Computed values

DD-PBE0 on HSE06 geometries predicts that Tc on Ga's site in wurtzite GaN (P63mc) (charge +1, spin 1/2, about Cs symmetry, nucleus: Ga with 4 N at 1.92 to 2.01 Å, 3.12 Å from the atom with the most spin) has a ⁶⁹Ga quadrupolar coupling constant CQ of 23.0 MHz and a site spin magnetisation (Voronoi-cell integration) of 0.012 electrons.

r2SCAN on HSE06 geometries gives Ca substituting for Ga in β-Ga₂O₃ (charge 0, spin 1/2, on the Ga site with 6 O at a mean 2.00 Å, about C1 symmetry, nucleus: Ga with 6 O at 1.93 to 2.08 Å, 3.51 Å from the atom with the most spin) a ⁶⁹Ga quadrupolar coupling constant CQ of 8.02 MHz and a site spin magnetisation (Voronoi-cell integration) of -0.002 electrons.